First-principles data

Formula, Symmetry, System, Theory, Remark, Result
tetragonal scheelite BiVO4, -, -, r²SCAN, -, highest lattice vibrational frequency 887 cm^-1; maximum ωLO(Γ) 887 cm^-1; phonon band center 344 cm^-1; θD (from mean phonon frequency) 660 K; max. phononic bandgap width 231 cm^-1; phonon zero-point energy EZP 64.0 meV/atom
brownmillerite Ca2MnFeO5, -, -, r2SCAN+U, -, atomic volume 12.3 Å³/atom
BaSe2S, "P-42_1m, No. 113", at 300 K, r2SCAN+rVV10, -, phonon frequency at 50% of cumulative κ_lat (grain size 100 nm) 44 cm^-1; phonon frequency at 90% of cumulative κ_lat (grain size 100 nm) 91 cm^-1
GeO, "Pmn2_1, No. 31", -, r2SCAN and r2SCAN+rVV10, signs depend on the cell's orientation, r33 Pockels coefficient -4.32 pm/V; r23 Pockels coefficient -3.06 pm/V; r42 Pockels coefficient -2.49 pm/V; r13 Pockels coefficient -0.92 pm/V; r51 Pockels coefficient 0.68 pm/V